Calculated properties

Calculations on Au on Hf's site in monoclinic HfO2 (space group P21/c) (net spin 1 μB at charge -4 and 0 μB at charge -5) with HSE06 (remark: it has rearranged away from the named sites; one charge is never the lowest (negative U); an unsure charge correction) yield a mass-weighted displacement ΔQ between the charge states (-4/-5) of 4.92 amu^½ Å and a largest displacement of an atom between the charge states (-4/-5) of 0.33 Å.
With HSE06, we obtain for Sb on Si's site next to interstitial Cl in diamond cubic Si (space group Fd-3m) (net spin 1 μB at charge +1 and 0 μB at charge 0, in a metastable form at charge 0) (remark: one charge is never the lowest (negative U); the pair isn't bound at some charges) a mass-weighted displacement ΔQ between the charge states (+1/0) of 6.79 amu^½ Å and a largest displacement of an atom between the charge states (+1/0) of 0.92 Å.
With HISS, we obtain for a Ru_Zr center in monoclinic ZrO₂ (total spin moment of 1 μB in the -3 charge state and 0 μB in the -4 charge state, with a metastable structure in the -4 charge state) (remark: one charge is never the lowest (negative U); it has rearranged away from the named sites) a mass-weighted displacement ΔQ between the charge states (-3/-4) of 3.37 amu^½ Å and a largest displacement of an atom between the charge states (-3/-4) of 0.30 Å.
With HSE06, we obtain for a Mn_Ga center in InGaZnO₄ (space group P2/m) (cation-ordered structure, total magnetic moment 4 μB for q = 0 and 5 μB for q = -1) a mass-weighted displacement ΔQ between the charge states (0/-1) of 2.64 amu^½ Å and a largest displacement of an atom between the charge states (0/-1) of 0.26 Å.
With HISS, we obtain for a vacancy of N next to interstitial H in wurtzite GaN (space group P63mc) (net spin 1 μB at charge +1 and 0 μB at charge 0) (remark: one charge is never the lowest (negative U)) a mass-weighted displacement ΔQ between the charge states (+1/0) of 3.41 amu^½ Å and a largest displacement of an atom between the charge states (+1/0) of 0.42 Å.
With r2SCAN, we obtain for a Ptᵢ center in 4H-SiC (total magnetization (μB): 0 for q = +2, 1 for q = +1) a mass-weighted displacement ΔQ between the charge states (+2/+1) of 3.40 amu^½ Å and a largest displacement of an atom between the charge states (+2/+1) of 0.41 Å.
With DD-r²SCAN, we obtain for an Oᵢ center in quartz (SiO₂) (space group P3₂21) (total magnetization (μB): 0 for q = 0, 1 for q = -1) a mass-weighted displacement ΔQ between the charge states (0/-1) of 5.82 amu^½ Å and a largest displacement of an atom between the charge states (0/-1) of 0.63 Å.
With HISS, we obtain for a Pd_Si center in beta-Si₃N₄ (total magnetization (μB): 3 for q = -1, 2 for q = -2) (remark: the spin is unsure) a mass-weighted displacement ΔQ between the charge states (-1/-2) of 2.03 amu^½ Å and a largest displacement of an atom between the charge states (-1/-2) of 0.16 Å.